Simulation summary

crystal; case; method; remark; lower estimate of log10 of the relative uptake rate, W(110) vs. Si₃N₄, at T = 150 °C; lower estimate of log10 of the relative uptake rate, W(110) vs. Si₃N₄, at T = 250 °C; lower estimate of log10 of the relative uptake rate, W(110) vs. Si₃N₄, at T = 350 °C; upper limit of the common logarithm of the uptake rate on W(110) divided by that on Si₃N₄, 150 °C; upper limit of the common logarithm of the uptake rate on W(110) divided by that on Si₃N₄, 250 °C; upper limit of the common logarithm of the uptake rate on W(110) divided by that on Si₃N₄, 350 °C
bare W(110) versus amorphous Si3N4 with 4.3 NH2 and 4.3 NH per nm²; "initial uptake of Mo(CO)6 after the inhibitor CF3COOH (100 Pa; a full layer wherever it stays), precursor at 10 Pa"; transition-state theory on optB88-vdW//r2SCAN+rVV10 (no better than guessing on published processes); "r2SCAN+rVV10 missed its lab check on sticking probabilities; first steps on ideal surfaces, not a film's selectivity; one patch of a glass that a learned potential made; the limits are for a further step that takes 1 s or no time; the slab has a lower form; this approach missed its lab check on selectivity; uptake on Si3N4 may be too high; uptake on W(110) is rough"; -0.7; -0.1; 0.1; 6.6; 4.9; 3.8